Calculated properties

(100)-oriented CaPtAuAl2 surface (space group P4/nmm), t_film = 8.6 Å by MVS → work function φ 3.87 eV
(100)-oriented LaRhNP surface (space group P4/nmm), t_film = 5.8 Å by DFT-r2SCAN → work function φ 2.95 eV
(100)-oriented W3CrB4 surface (space group Imm2), t_film = 4.6 Å by DFT-HSE06 → work function φ 4.63 eV
(110)-oriented LaScGa2 surface (space group Fm-3m), t_film = 12.5 Å by DFT-r2SCAN → work function φ 3.52 eV